DFT results

Task: estimate the r2SCAN+SOC result for Cs$_2$H$_6$O$_6$Pb (space group R$\bar{3}$).
Answer: magnitude of the valence-band spin splitting 0.00 meV, linear spin-splitting coefficient for holes 0.00 eV Å, conduction-band spin splitting Δ$_c$ 0.00 meV and linear spin-splitting coefficient of the conduction band 0.00 eV Å

Task: estimate the r2SCAN+U result for the potassium cerium tantalum oxide K$_2$CeTa$_5$O$_{15}$ (space group P4/mbm).
Answer: electron effective mass m$_n$* (density of states) 2.4 m0, conduction-band effective DOS at room temperature 9.6e+19 per cm³, energy separation to the next conduction band of the same spin 0.00 eV, absolute energy difference between the majority- and minority-spin conduction band edges 0.01 eV, effective mass (holes) 47 m0 and hole density-of-states effective mass 12 m0

Task: estimate the r2SCAN+rVV10 result for the indium tin chloride InSn$_3$Cl$_7$ (space group C2/m).
Answer: shortest Sn–Cl bond length 2.80 angstrom and shortest In–Cl bond length 3.11 angstrom

Task: estimate the r2SCAN+SOC result for InO$_6$TeY (space group P$\bar{3}$1c).
Answer: magnitude of the valence-band spin splitting 0.00 meV, linear spin-splitting coefficient for holes 0.00 eV Å, conduction-band spin splitting Δ$_c$ 0.00 meV and linear spin-splitting coefficient of the conduction band 0.00 eV Å

Q: What does r2SCAN+U+rVV10 give for FeHBr4 (space group Cc)?
A: The mean Bader effective charge Q$_B$ of Fe is 1.40 e, the mean Bader effective charge Q$_B$ of H is 0.29 e and the mean Bader effective charge Q$_B$ of Br is -0.42 e.

Task: estimate the r2SCAN+rVV10 result for C9H10NO12Pr (space group P-1).
Answer: V/N 9.3 Å3/atom

Task: estimate the r²SCAN result for the barium silver fluoride BaAg$_3$F$_6$ (space group Cmmm).
Answer: electron occupation of the 4d subshell per silver atom 9.7, barycentre of the filled part of the Ag 4d band referenced to the valence band edge E$_v$ -1.92 eV, electron occupation of the 5p subshell per barium atom 5.9, barycentre of the filled part of the Ba 5p band referenced to the valence band edge E$_v$ -10.87 eV, electron occupation of the 2p subshell per fluorine atom 5.7 and barycentre of the filled part of the F 2p band referenced to the valence band edge E$_v$ -3.94 eV

Q: What does r2SCAN+rVV10 give for the strontium gallium selenide SrGa$_4$Se$_7$ (space group Pmn2$_1$)?
A: The hole effective mass along the b axis is 0.51 m0, the hole eff. mass (c direction) is 3.0 m0 and the hole effective mass along [100] is 4.6 m0.

Task: estimate the r²SCAN result for Sc3MgAl (space group Cmcm).
Answer: average Bader volume of Sc 16.5 Å³, average Bader volume of Mg 14.3 Å³ and average Bader volume of Al 42.5 Å³

Q: What does r²SCAN give for FeNiRhIr intermetallic (space group Pmm2)?
A: The mean Bader effective charge Q$_B$ of Fe is 0.71 e, the mean Bader effective charge Q$_B$ of Ni is 0.25 e, the mean Bader effective charge Q$_B$ of Rh is -0.37 e and the mean Bader effective charge Q$_B$ of Ir is -0.59 e.

Q: What does r²SCAN give for Hf6Co7Ga16 (space group Fm-3m)?
A: The formation energy is -0.37 eV/atom.

Task: estimate the r²SCAN result for Y3Pt2Au (space group P4/mmm).
Answer: L* 71, a* (CIELAB colour) 7, b* value 15 and CIELAB chroma C* 16